DFT results

Within SOGGA, a (112̄0)-oriented surface of BaLaAu₄ [P6/mmm] (7.1 Å thick film) is found to have a vacuum work function of 3.46 eV.
Mn substituting for Cu (site 1 of 2) in AgCu6In [P-6m2] (1 in 18) was studied in HSE06, where its DOS near E_F (about ±0.4 eV) equals 0.208 states/eV per atom, its near-E_F spin polarization equals -5.48 %, its total spin magnetic moment of the cell equals 4.447 μ_B and its max. atomic spin moment m_s equals 4.348 μ_B.